First-principles data

tetragonal CuHfSiAs in P4/nmm, #129, applied [001]–[100] shear of +2.25%
functional: rMGGAC
calculated band gap: 0.00 eV

monoclinic C22H16N2 in P21/c, #14, at 0.5 GPa
functional: HSE06+D3
calculated band gap: 2.68 eV

rhombohedral SnLa2Br2 in R-3m, #166
functional: optB88-vdW
remark: doubtful: the gap is so narrow that the bands may be crossed or inverted
calculated band gap: 0.09 eV

tetragonal InAuPd2 in P4/mmm, #123
functional: DFT-PBEsol
calculated band gap: 0.00 eV

monoclinic LaNa2SbTe3S in Pm, #6
functional: r²SCANh
calculated band gap: 1.79 eV

cubic Rh7Au in Fm-3m, #225, uniaxial strain ∥ [110]: -2.4%
functional: hybrid DFT (HSE06)
calculated band gap: 0.00 eV

monoclinic ordered TiS0.5Se1.5 in P21/m, #11
functional: TM
calculated band gap: 0.00 eV

tetragonal Al3Co4Ti in I4/mmm, #139
functional: AM05
calculated band gap: 0.00 eV